formula; space group; system; functional; remark; result
AlN; -; B(Al)-B(Al) complex, charge +1, spin 1/2, about C1 symmetry, nucleus: Al with 4 N at 1.87 to 1.94 Å, 1.94 Å from the atom with the most spin; DD-PBE0 on HSE06 geometries; the isotropic part lacks core polarization; "a_iso(²⁷Al) -27.1 MHz; ²⁷Al anisotropic hyperfine constant b (A∥ = a + 2b) 0.84 MHz"
reaction SiH3CH3* → CH3* + SiH3* on Ni-terminated δ-Ni2Si(100) (axes b < a < c) precovered with 2.9 CH2CHCH2 per nm²; -; supercell area of 1.05 nm²; harmonic transition-state theory on rev-vdW-DF2; "this method missed its lab check on clean surfaces' barriers; the layer rearranges into a higher form than its reference, and a lower one may exist; the barrier may be too high, as the path starts above the reactants' lowest state; an earlier saddle may be higher"; "log10 of the forward rate coefficient in s⁻¹ at 200 °C -1.0; log10 of the forward rate coefficient in s⁻¹ at 300 °C 1.4; log10 of the forward rate coefficient in s⁻¹ at 400 °C 3.0; log₁₀(k_−1/s⁻¹), reverse step, per site with θ = 1 for each reacting adsorbate, T = 300 °C 5.0"
Co; P63/mmc; triangular cobalt adatom island (10 atoms) on the (0001)-oriented surface, no reconstruction, monatomic height, on regular lattice sites, (6×6) surface cell, bounded by A-type steps with square microfacets; DFT-PBEsol; -; "energy gain upon relaxation 0.40 eV; average bond length in the island 2.413 angstrom; mean height relative to the bare terrace 1.86 angstrom; mean island-atom magnetic moment 1.82 Bohr magnetons"
exchange reaction YCl3(g) + Al(C2H5)3(g) → Y(C2H5)Cl2(g) + Al(C2H5)2Cl(g); -; -; collision-limit rate theory on PW6B95-D3(BJ)//ωB97X-D3(BJ); "not checked against measurements; no saddle was found, and the real rate may be far lower; the pair may be trapped as a complex"; "log10 of the upper-bound bimolecular rate constant in cm³/(molecule·s) at 100 °C (high-pressure limit) -15.3; log10 of the upper-bound bimolecular rate constant in cm³/(molecule·s) at 200 °C (high-pressure limit) -13.9; log10 of the upper-bound bimolecular rate constant in cm³/(molecule·s) at 300 °C (high-pressure limit) -12.9; log10 of the upper-bound bimolecular rate constant in cm³/(molecule·s) at 400 °C (high-pressure limit) -12.2"
bare β-Mo2N(001); -; recoil ejection of Mo from the surface, T = 0 K, cell area A = 1.44 nm², outward recoil ⊥ surface, Mo bound to 2 substrate N atoms, height −0.43 Å relative to the topmost atom; r²SCAN molecular dynamics; not checked against measurements; "recoil energy threshold 7.63 eV; ratio of threshold recoil energy to frozen-atom removal energy 1.01"
a-SiO2 surface at a coverage of 4.1 OH/nm²; -; "band of the bend of OH bonded to Si (mixed with the rock of CH3 bonded to N; antisymmetric N-C stretch of CH3 bonded to N; the higher in wavenumber of 2 such; one mode per cell) at the reacting site before the step O-H* + O-SiMe2(NMe2)* → (O)2SiMe2* + HNMe2 (earlier: SiMe2(NMe2)2 binds at O-H and loses NMe2 as HNMe2), 1.5 nm² surface cell"; r²SCAN+rVV10; "such values missed their lab check in r2SCAN+rVV10; one small patch, and a learned potential made the glass"; harmonic frequency 1143 1/cm
m-HfO2; -; Si(Hf)-V(O) complex, on O bonded to 3 Hf at 2.08 Å on average, magnetization 1 μB per cell at charge +1 and 0 μB per cell at charge 0, not the lowest-energy form at charge +1; DFT-HSE06; "one charge is never the lowest (negative U); the host also self-traps holes; such values missed their lab check"; emission linewidth at 0 K for hole capture by the 0 charge state 0.56 eV
outward diffusion of F at the Si-terminated ZrSi2(021) surface; -; axes c < a < b, the most weakly bound atom of an adsorbed layer of 9.8 F atoms/nm² (6 per cell), with the others left on the surface, from its most stable site up to 2.58 Å deep to that on the surface; rev-vdW-DF2; "not checked against measurements; metastable, as a structure with a displaced host atom lies lower; a whole plane shifted sideways, so it may depend on the slab's size; a lower minimum on the inner side makes the barrier from there higher; the saddle leads to a state with another adatom moved"; "Ea (overall, without ZPE) 1.34 eV; zero-point energy correction to the barrier -0.01 eV; frequency prefactor evaluated at 300 °C 4.9e+12 s⁻¹"
otherwise clean Si(001)-2×1, with one C atom in the nearest like top site that isn't bonded to the site; -; "reaction SiH2Cl* → SiH2* + Cl* (decomposition of an adsorbed fragment; the group's Cl moves to a surface Si atom that is three or more bonds from its site, and its Si atom bonds to a surface Si atom that is two bonds from its site) at the two atoms of one dimer (Si-SiH2Cl and Si-Cl), 2.36 nm² cell"; r²SCAN+rVV10; "not checked against measurements; a state with two lone dangling bonds may have a lower, spin-polarized form; the reference surface relaxed to a lower form"; energy of reaction -0.54 eV
ZrO2 in the polar orthorhombic Pca2_1 structure with Ca replacing 3.12% of the cations and O vacancies on 1.56% (compensating) and 3.12% (uncompensated) of the O sites; -; stress-free, single Zr31CaO61 special quasirandom structure, collective polarization reversal through the nonpolar tetragonal intermediate; DFT-PBEsol; not checked against measurements; "polarisation switching barrier 34.8 meV per formula unit; E_reversed − E_initial (dopants fixed in place) 20.0 meV per formula unit; c-axis spontaneous polarization, half the polarization change on switching 48.7 μC/cm2"
Mn diffusion along the coherent interface of Cu(111) with two sheets of h-BN; -; matched at 1:1 surface cells, rotated by 0°, BN strained by 0.7% and 0.7%; RPBE+D4; "the same calculation in r2SCAN missed its lab check; an idealized interface; the saddle lies below the minimum in this method, so it's no true barrier"; "activation energy for migration of the Mn interstitial or interstitialcy along [-101] -0.04 eV; activation energy for migration of the Mn interstitial or interstitialcy along [1-21] -0.04 eV"
aqueous [Pb(C2O4)2]²⁻; -; "distorted pyramidal, with the ion at the apex, singlet, ligand bound by 4 carboxyl O; ligand, in any protonation state: oxalate"; B3LYP-D4/C-PCM with no outer waters; -; "shortest lead–carboxyl oxygen bond length 2.386 angstrom; maximum Pb–O(carboxyl) bond distance 2.475 angstrom"
ferroelectric o-phase (Pca21) HfO2 (001) layer between two grounded Ti-terminated TiN (111) contacts; -; 8 cation planes thick, rock-salt TiN strained to fit the film, abrupt single-domain model, polarization counted from cubic fluorite, with 1 O added for each outermost cation at its top interface, polarized away from the top interface; PBEsol on r²SCAN+rVV10 geometries; "not checked against measurements; includes any change in the interface's reconstruction"; O insertion energy at the stoichiometric interface (μO from O2 at 0 K, no correction applied) -4.81 eV per O added
lone Nb atom on a free-standing 1H-MoS2 sheet, one layer thick, with Re substituting for one Mo; -; -; HSE06+rVV10 on r²SCAN+rVV10 geometries; "not checked against measurements; assumes that the spin changes freely"; trans-sheet penetration energy barrier measured from the as-landed position 0.49 eV
gaseous Ti2(C7H17N2O)4O2 (C7H17N2O has SMILES CN(C)CC([O-])CN(C)C); -; derived from the crystal (space group C2/c, 2 formula units per primitive cell), ordered approximation to a disordered crystal; rev-vdW-DF2; -; "dipole moment magnitude 0.61 D; mean r(Ti–O) 1.879 angstrom; mean r(Ti–N) 2.417 angstrom; mean bridged Ti-Ti distance 2.805 angstrom"
otherwise bare Si0.5Ge0.5(001)-2×1 surface, biaxially strained by −2.0% to match the in-plane lattice of Si; -; "reaction AsH* → As* + H* (decomposition of an adsorbed fragment; the group's H moves to a surface Si atom that is two bonds from its site) bridging the two atoms of one dimer (Si and Si), 2.36 nm² supercell"; HSE06-D3(BJ)//r²SCAN+rVV10; "r2SCAN+rVV10 missed its lab check on barriers; one random arrangement of the alloy"; "Ea 0.76 eV; activation energy of the reverse reaction 0.74 eV"
H-terminated Ge(100)-(2×1) (one H per dimer atom); -; "Cl atom (in ClFH; bonded to H and F) of reacted ClF3 (split into ClF (on H) and 2 × F (on Ge)), surface coverage 0.78 nm⁻²"; r²SCAN on r²SCAN+rVV10 geometries; other products may be lower; ground-state Bader charge of Cl 0.14 e
Al3Sc; Pm-3m; L12 structure, in biaxial tension in (111), equal strains in the plane, free along its normal; DFT-r2SCAN; past the first instability in r2SCAN; "stored elastic energy when biaxially strained by 12% 229.0 meV per atom; stored elastic energy when biaxially strained by 14% 291.1 meV per atom; stored elastic energy when biaxially strained by 16% 355.3 meV per atom; stored elastic energy when biaxially strained by 18% 421.0 meV per atom; stored elastic energy when biaxially strained by 20% 488.0 meV per atom; stored elastic energy when biaxially strained by 22% 555.8 meV per atom"
near-interface V_O, SiO2 on Si-strained Si0.75Ge0.25(110); -; interface 2, depth 3.4 Å into a-SiO2, 2 silicon neighbors; HISS; "one site in one model; a metastable level in HSE06; the carrier is trapped on other atoms nearby; its rebonding leaves an atom further out short of a bond; the same calculation in HSE06 missed its lab check"; Et − Ev (+2/+1), Si0.75Ge0.25 0.26 eV
Pca2_1 Hf0.5Zr0.5O2 (111) slab in vacuum (6 cation layers); -; polar axis c, Hf and Zr in alternate planes, with 1 × (OH⁻ added on the positive face and H⁺ added on the negative face), doped with 1 La for Hf and 1 interstitial H per 45 Å² cell, dopants in the outermost cation layer at the polarization's negative face; LDA on r²SCAN+rVV10 geometries; the same calculation in r2SCAN+rVV10 missed its lab check; segregation energy E_seg relative to the centre of the film (negative if favourable) -2.139 eV per La
initially bare ZrN(100), after adsorbing 4.8 Br per nm²; -; 0.84 nm² cell; r²SCAN+rVV10; from a provisional projection; "average Zr-N back-bond ICOHP before surface modification (bonds that stay intact, surface Zr that receives 1 added Br) -3.69 eV; back-bond strength as mean ICOHP after modification, intact Zr–N bonds of surface Zr bonded to 1 added Br -3.30 eV"
clean Pd(111); -; ordered monolayer of the carboxylic acid C5H10O2 (R-COOH → RCOO* + ½ H2, R = butyl), coverage 3.81 molecules nm⁻², 1 per surface cell; BEEF-vdW on rev-vdW-DF2 geometries; "this kind of calculation missed its lab check; r2SCAN+rVV10's magnetism here may be an artefact; such changes were mostly too negative"; WF shift vs. uncoated substrate -0.76 eV
hydroxylated wurtzite ZnO(0001) surface with 5.6 OH per nm² in bridge sites; -; "C atom (in C2H5; bonded to 3 H and C) of reacted ZnEt2 (split into C2H5Zn (on O) and C2H5 (on Zn)), surface coverage 0.92 nm⁻²"; r²SCAN ΔSCF on r²SCAN+rVV10 geometries; "not checked against measurements; the slab has an unscreened polarization field; other products may be lower"; "core-level C 1s binding-energy shift relative to C bonded to 3 H and C in gaseous ZnEt2 -2.68 eV; initial-state part of the C 1s shift (relative to C bonded to 3 H and C in gaseous ZnEt2) -1.18 eV; screening contribution to the C 1s CLS vs. C bonded to 3 H and C in gas-phase diethylzinc -1.50 eV"
amorphous gallium zinc oxide with an atomic Ga:Zn ratio of 2:1; -; O atom (neighbours Ga at 1.81 Å (which has 4 O), Ga at 1.91 Å (5 O), Zn at 1.99 Å (4 O)), quenched sample no. 4, free of defects, convolved with a 1 eV broadening function, energies calibrated on the observed peak of ZnO; r²SCAN with half a core hole; "not checked against measurements; a learned potential made the glass"; "absolute height of the 1st of 4 peaks in the oxygen K-edge absorption spectrum 1.17 Mb; absolute height of the 2nd of 4 peaks in the oxygen K-edge absorption spectrum 0.97 Mb; O K-edge XANES peak cross-section (peak 3 of 4) 0.75 Mb; O K-edge absorption cross section at the 4th of 4 peaks 0.76 Mb"